Simulation summary

Crystal  Method  Distance to the nearest Ni atom (at the easiest hop's saddle) [Å]  Height above the clean surface's outermost atom (at the easiest hop's saddle) [Å]  Bader charge (at the easiest hop's saddle) [e]  Magnitude of its Hirshfeld spin moment (at the easiest hop's saddle) [μB]
one adsorbed Cr atom on an Ni(100) substrate  RPBE  2.37  1.91  0.52  4.31